Within r²SCAN+rVV10, a gain peak (mostly the symmetric C-H stretch of CH3 bonded to N) in the infrared difference spectrum (after less before, reacting groups only, field normal to the surface, 20 cm-1 line width) of the step Zn-O-H* + Hf(NMe2)4 → Zn-O-Hf(NMe2)3* + HNMe2 (earlier: ZnMe2 binds at O-H and loses Me as CH4, then H2O replaces the grafted group's Me with OH, releasing CH4) on Q³ α-cristobalite SiO$_2$(101) surface (4.9 SiOH nm⁻²) (in-plane cell area of 1.6 nm²) (remark: not checked against measurements; the product may have lower forms) is found to have a height-matched single-line IR intensity gained per simulation cell of 120 km/mol.

Within r²SCAN+rVV10, a gain peak (mostly the antisymmetric N-C stretch of CH3 bonded to N) in the infrared difference spectrum (after less before, reacting groups only, field normal to the surface, 20 cm-1 line width) of the step N-H* + Hf(NMe2)4 → N-Hf(NMe2)3* + HNMe2 on amorphous Si$_3$N$_4$ surface terminated with 4.3 NH$_2$ and 4.3 NH groups per nm² (in-plane cell area of 1.2 nm²) (remark: not checked against measurements; one small patch, and a learned potential made the glass; the product may have lower forms) is found to have a height-matched single-line IR intensity gained per simulation cell of 9.2 km/mol.

A gain peak (mostly the Si-H stretch of SiH bonded to three Si) in the infrared difference spectrum (after less before, reacting groups only, field normal to the surface, 20 cm-1 line width) of the step O-H* + O-HfCl3* → (O)2HfCl2* + HCl (earlier: HfCl4 binds at O-H and loses Cl as HCl) on (2×1)-reconstructed Si(100) surface with each dimer capped by one OH and one H and all OH on the same side of the row (in-plane cell area of 1.2 nm²) was studied in r²SCAN+rVV10 (remark: not checked against measurements; the product may have lower forms), where its height-matched single-line IR intensity gained per simulation cell equals 12 km/mol.

Within r²SCAN+rVV10, a gain peak (mostly the up-and-down vibration of H bonded to three Mo) in the infrared difference spectrum (after less before, reacting groups only, field normal to the surface, 20 cm-1 line width) of the step OH* → O* + H* (earlier: OH is adsorbed alone) on bare Mo(110) (1.1 nm² cell) (remark: not checked against measurements; the product may have lower forms) is found to have a height-matched single-line IR intensity gained per simulation cell of 1.1 km/mol.